orthorhombic Sc5Sn2Sb2 (Cmce, orthorhombic) was studied in r²SCAN, where its volume scaling exponent of the magnetic moment equals -0.38 and its bulk modulus equals 73.5 GPa. Within r²SCAN, Nb2CoB2 (P4/mbm) is found to have a volume scaling exponent of the magnetic moment of 0.44 and a bulk modulus of 254 GPa. hexagonal GdB2 (P6/mmm, hexagonal) was studied in r²SCAN, where its volume scaling exponent of the magnetic moment equals -0.02 and its bulk modulus equals 149 GPa. tetragonal Ti6NbZn (P4/mmm, tetragonal) was studied in r²SCAN, where its volume scaling exponent of the magnetic moment equals 4.91 and its bulk modulus equals 100 GPa.